compound; space group; case; theory; result; measured
orthorhombic In₂Ba₂O₅; Ima2; -; SevenNet-0+D3(BJ) (machine-learned potential); energy of formation -2.18 eV per atom; -
tetragonal SnHf₂SiO₈; I4̄m2; -1.5% (001) biaxial strain; LAK; "energy relative to the unstrained cell 7.202 meV/atom; mean in-plane stress, positive in tension -5.905 GPa"; -
orthorhombic MoTiN; F222; -; DFT-PBEsol; "density 7.468 g/cm³; mean distance to the nearest neighbour 2.059 Å"; -
θ-Al₂O₃; -; (001) in-plane biaxial strain of +3%, no out-of-plane cell relaxation; HSE06@PBE; calculated smallest direct gap 6.119 eV; unstrained Al2O3 (α (sapphire), R-3c): band gap = 8.8 eV
hexagonal ordered Hg₀.₅Zn₀.₅S; P6₃mc; -; vdW-DF2; "elastic constant C44 15.80 GPa; Poisson's ratio (Hill average) 0.341; longitudinal speed of sound in a polycrystal 3.681 km/s; transverse speed of sound in a polycrystal 1.808 km/s; elastic Debye temperature 204.2 K"; -
tetragonal VTiCa₂O₆; P4/mmm; at the lattice parameters of Sr₂TiVO₆; DFT-PBEsol; "density of states within about 0.2 eV of the Fermi level 0.262 states/eV per atom; spin polarisation near the Fermi level 39.41 %; largest spin moment on one atom 0.428 μB"; -
trigonal ordered Sc₀.₂₅Al₀.₇₅N; P3m1; -; DFT-PBEsol; volume 11.4 Å³ per atom; -
tetragonal GaKF₄; I4/mcm; -; HSE06@PBE; calculated band gap 6.93 eV; -